Crystal  Symmetry  Method  Offset of the lowest direct bandgap above the fundamental bandgap in one-shot GW before excitonic corrections [eV]
SrZn2N2  P-3m1, No. 164  G0W0@r2SCAN  0.00